Simulation summary

- gaseous InMe2Cl⁺, doublet, cation of: chlorodimethylindium: ωB97X-D3(BJ) shortest distance from the central indium atom to a ligand carbon atom 2.098 angstrom, longest In–C distance from the central atom to a ligand 2.515 angstrom, In–Cl interatomic distance 2.239 angstrom, C–In–C angle 104 °, smallest carbon–indium–chlorine angle 96 °, θ_max(C–In–Cl) 160 °
- gaseous InMe(nBu)⁺, singlet, cation of: butyl(methyl)indium: ωB97X-D3(BJ) shortest distance from the central indium atom to a ligand carbon atom 2.083 angstrom, longest In–C distance from the central atom to a ligand 2.093 angstrom, C–In–C angle 177 °
- gaseous InMe2(nPr)⁺, doublet, cation of: dimethyl(propyl)indium: ωB97X-D3(BJ) shortest distance from the central indium atom to a ligand carbon atom 2.093 angstrom, longest In–C distance from the central atom to a ligand 2.529 angstrom, smallest C–In–C bond angle 98 °, maximum C-In-C angle 163 °
- gaseous In(MeCp)3: PBE0-D3(BJ) shortest center-to-ligand In-C distance 2.228 angstrom, longest indium-carbon distance from centre to ligand 3.361 angstrom, IAO partial charge of the central In atom 1.03 e, q_Bader(In), central atom 1.30 e
- gaseous InMe3(PMe3)⁻, doublet, in loosely held pieces, anion of: trimethyl(trimethylphosphine)indium: ωB97X-D3(BJ) (remark: the ion is at best metastable) In-C distance (min.) 2.230 angstrom, In–P interatomic distance 5.354 angstrom
- gaseous [InPh3]2: PBE0-D3(BJ) shortest center-to-ligand In-C distance 2.149 angstrom, longest indium-carbon distance from centre to ligand 2.832 angstrom, IAO partial charge of the central In atom 0.83 e, q_Bader(In), central atom 1.30 e, internuclear distance between the central atoms 3.597 angstrom
- gaseous InMe3(PMe3)⁺, doublet, cation of: trimethyl(trimethylphosphine)indium: ωB97X-D3(BJ) shortest distance from the central indium atom to a ligand carbon atom 2.120 angstrom, longest In–C distance from the central atom to a ligand 2.634 angstrom, In–P interatomic distance 2.603 angstrom, smallest C–In–C bond angle 95 °, maximum C-In-C angle 144 °, smallest carbon–indium–phosphorus angle 93 °
- gaseous InMe3(OH2), name: aquatrimethylindium: ωB97X-D3(BJ) shortest distance from the central indium atom to a ligand carbon atom 2.153 angstrom, longest In–C distance from the central atom to a ligand 2.165 angstrom, In–O interatomic distance 2.472 angstrom, smallest C–In–C bond angle 118 °, maximum C-In-C angle 120 °, smallest carbon–indium–oxygen angle 91 °
- gaseous In(allyl)Me⁺, singlet, cation of: (allyl)(methyl)indium: ωB97X-D3(BJ) shortest distance from the central indium atom to a ligand carbon atom 2.085 angstrom, longest In–C distance from the central atom to a ligand 3.602 angstrom, C-In-allyl angle 146 degrees
- gaseous In(MeCp)Me⁻, singlet, rearranged, anion of: methyl(methylcyclopentadienyl)indium: ωB97X-D3(BJ) In-C distance (min.) 2.311 angstrom
- gaseous InMe(dmp)⁺, singlet, cation of: (3-dimethylaminopropyl)(methyl)indium: ωB97X-D3(BJ) shortest distance from the central indium atom to a ligand carbon atom 2.094 angstrom, longest In–C distance from the central atom to a ligand 2.110 angstrom, In–N interatomic distance 2.292 angstrom, C–In–C angle 166 °, smallest carbon–indium–nitrogen angle 85 °, θ_max(C–In–N) 109 °
- gaseous [In(iPr)3]2: PBE0-D3(BJ) shortest center-to-ligand In-C distance 2.197 angstrom, longest indium-carbon distance from centre to ligand 2.255 angstrom, IAO partial charge of the central In atom 0.78 e, q_Bader(In), central atom 1.16 e, internuclear distance between the central atoms 3.210 angstrom
- gaseous InCpCl2⁻, doublet, rearranged, anion of: dichloro(cyclopentadienyl)indium: ωB97X-D3(BJ) In-C distance (min.) 2.315 angstrom, In-Cl distance (min.) 2.450 angstrom
- gaseous [InMe3]2: PBE0-D3(BJ) shortest center-to-ligand In-C distance 2.155 angstrom, longest indium-carbon distance from centre to ligand 2.705 angstrom, IAO partial charge of the central In atom 0.95 e, q_Bader(In), central atom 1.25 e, internuclear distance between the central atoms 3.075 angstrom
- gaseous [InMe2Et]2: PBE0-D3(BJ) shortest center-to-ligand In-C distance 2.156 angstrom, longest indium-carbon distance from centre to ligand 2.683 angstrom, IAO partial charge of the central In atom 0.91 e, q_Bader(In), central atom 1.24 e, internuclear distance between the central atoms 3.066 angstrom
- gaseous In(iPrCp): PBE0-D3(BJ) shortest center-to-ligand In-C distance 2.601 angstrom, longest indium-carbon distance from centre to ligand 2.628 angstrom, IAO partial charge of the central In atom 0.34 e, q_Bader(In), central atom 0.53 e
- gaseous InMe2(CF3), name: dimethyl(trifluoromethyl)indium: ωB97X-D3(BJ) shortest distance from the central indium atom to a ligand carbon atom 2.132 angstrom, longest In–C distance from the central atom to a ligand 2.226 angstrom, smallest C–In–C bond angle 114 °, maximum C-In-C angle 133 °
- gaseous InMe2(CH2tBu), name: dimethyl(neopentyl)indium: ωB97X-D3(BJ) shortest distance from the central indium atom to a ligand carbon atom 2.155 angstrom, longest In–C distance from the central atom to a ligand 2.160 angstrom, smallest C–In–C bond angle 117 °, maximum C-In-C angle 124 °
- gaseous InMeF(dmp)⁻, doublet, rearranged, anion of: (3-dimethylaminopropyl)fluoro(methyl)indium: ωB97X-D3(BJ) (remark: the ion is at best metastable) In-C distance (min.) 2.213 angstrom, In–F interatomic distance 2.083 angstrom, In–N interatomic distance 3.058 angstrom
- gaseous In(allyl)Me2, name: (allyl)dimethylindium: ωB97X-D3(BJ) shortest distance from the central indium atom to a ligand carbon atom 2.146 angstrom, longest In–C distance from the central atom to a ligand 3.191 angstrom, C–In–C angle 127 °, smallest C-In-allyl angle 108 degrees, largest C-In-allyl angle 114 degrees